AlPd₂Mg₂ (Immm); PBEsol; softest optical mode frequency at q = 0 (negative if unstable): 83.51 1/cm; electron-phonon coupling constant λ: 0.380; average distance an electron travels between collisions at 300 K: 11.73 nm
Zn₄CdTe₅ (P3m1); PBEsol; softest optical mode frequency at q = 0 (negative if unstable): 15.21 1/cm
Ga₂In₂S₃Se (P3m1), 3 GPa; rVV10; softest optical mode frequency at q = 0 (negative if unstable): 28.32 1/cm
MoWZrTa (P4mm); PET-OMat-S (machine-learned potential); softest optical mode frequency at q = 0 (negative if unstable): 103.3 1/cm
Zn₅MgS₃Se₃ (P3m1), (0001) biaxial strain, ε = +1.2%; PBEsol; softest optical mode frequency at q = 0 (negative if unstable): 31.40 1/cm; mean electronic dielectric constant ε∞: 6.257; polarization-averaged long-wavelength refractive index: 2.501; optical birefringence (extraordinary minus ordinary): -0.035
InNiZr₂ (P4/mmm); PBEsol; softest optical mode frequency at q = 0 (negative if unstable): 96.96 1/cm
CaCdO2 (Pnma); r²SCAN; softest optical mode frequency at q = 0 (negative if unstable): -42.13 1/cm; mean electronic dielectric constant ε∞: 4.560; polarization-averaged long-wavelength refractive index: 2.135
Al₂InPAs₂ (I-4m2); PET-MAD-S 1.6 (machine-learned potential); softest optical mode frequency at q = 0 (negative if unstable): 70.54 1/cm; orientation-averaged phonon thermal conductivity at 300 K: 21.59 W m-1 K-1; in-plane (⊥ c) lattice thermal conductivity at 300 K: 25.08 W m-1 K-1; isotropic average of the lattice thermal conductivity tensor at 300 K in the absence of isotopic disorder: 21.63 W m-1 K-1
SiGe₄C (P3m1); HSEsol; softest optical mode frequency at q = 0 (negative if unstable): 67.61 1/cm
InPt₅ (P-62m); PET-OMat-S (machine-learned potential); softest optical mode frequency at q = 0 (negative if unstable): 44.26 1/cm
Ge₂Si₅C (Pmm2); HISS; softest optical mode frequency at q = 0 (negative if unstable): 110.1 1/cm
PoCl (C2/m); rVV10; softest optical mode frequency at q = 0 (negative if unstable): 29.68 1/cm
YGe₃ (Cmcm), (010) biaxial strain, ε = +1.6%; PBEsol; softest optical mode frequency at q = 0 (negative if unstable): 53.25 1/cm
Al₂CuTi₃ (P3m1); PBEsol; softest optical mode frequency at q = 0 (negative if unstable): 75.73 1/cm
ZrS₃ (P2₁/m), -1% axial strain in the [100] direction; GFN1-xTB (tight binding) (remark: doubtful: it relaxed to a cell whose proportions differ from the given one's by over 8%); softest optical mode frequency at q = 0 (negative if unstable): 78.26 1/cm
CoB (Cmcm); PET-OMat-S (machine-learned potential); softest optical mode frequency at q = 0 (negative if unstable): 184.8 1/cm
InTi₄C₂S (P-6m2); SevenNet-l3i5 (machine-learned potential); softest optical mode frequency at q = 0 (negative if unstable): 62.31 1/cm
Pd₇V (I4/mmm), -1% axial strain in the [110] direction; GFN1-xTB (tight binding); softest optical mode frequency at q = 0 (negative if unstable): 83.64 1/cm
TaNa₃S₂Se₂ (Fmm2); HSE06; softest optical mode frequency at q = 0 (negative if unstable): 45.65 1/cm
Sn₄Cu (Ccce), +1% axial strain in the [010] direction; PET-MAD-S 1.6 (machine-learned potential) (remark: doubtful); softest optical mode frequency at q = 0 (negative if unstable): 32.25 1/cm
AlIn₃SbP₃ (Pmm2); HSE06; softest optical mode frequency at q = 0 (negative if unstable): 64.08 1/cm
FeCrW₂ (Fm-3m); HSE06; softest optical mode frequency at q = 0 (negative if unstable): 156.8 1/cm
BaSrZnP2 (Cmc21); PBEsol; softest optical mode frequency at q = 0 (negative if unstable): 63.86 1/cm
D03 WTa₃; HSE06; softest optical mode frequency at q = 0 (negative if unstable): 145.8 1/cm